Calculated properties

| Crystal | Case | Functional | Remark | Result |
|---|---|---|---|---|
| polar AbA BcB configuration of parallel bilayer MoS₂ | at 8 GPa vertical pressure, sites listed from the bottom up, capitals for anions | rev-vdW-DF2 | not checked against measurements; sensitive to the choice of valence shells | van der Waals gap (distance between facing atomic planes) 2.530 Å |
| two-layer SnSe₂ with antiparallel alignment and atomic planes ordered AbC AcB from bottom to top | at 8 GPa vertical pressure, sites listed from the bottom up, capitals for anions | rev-vdW-DF2 | not checked against measurements; sensitive to the choice of valence shells | van der Waals gap (distance between facing atomic planes) 2.257 Å |
| polar AbA BcB configuration of parallel bilayer WSe₂ | biaxially strained by -2%, stacking written from the bottom layer up, anion sites capitalized | DFT-LDA | not checked against measurements | van der Waals gap (distance between facing atomic planes) 3.118 Å; ΔV (top vacuum − bottom vacuum) -56.1 mV; rigid-layer shear mode frequency 15.8 cm^-1; layer-breathing phonon frequency with the layers treated as rigid 24.8 cm^-1; energy difference between the two topmost valence bands at K 66 meV; ΔV (electrostatic potential averaged over atomic sites, top layer − bottom layer) -52.6 mV |
| a bilayer of α-In2Se3 (fourfold side up) on α-In2Se3 (fourfold side down) in AbBcA BcAaB stacking | sites lettered from the bottom, anions in capitals | rev-vdW-DF2 | not checked against measurements; sensitive to the choice of valence shells | van der Waals gap (distance between facing atomic planes) 2.825 Å |
| monolayer MoSSe (Se-Mo-S from bottom to top) on monolayer WSe₂ with AbA BcB stacking | stacking sequence read from the bottom up, capital letters denote anions, lattice-matched by strain | rev-vdW-DF2 | not checked against measurements; sensitive to the choice of valence shells | van der Waals gap (distance between facing atomic planes) 3.195 Å |